crystal	space group	functional	surface energy per unit area [J/m²]
rhombohedral TiCsTe2(11-23) surface	R-3m	r²SCAN	0.11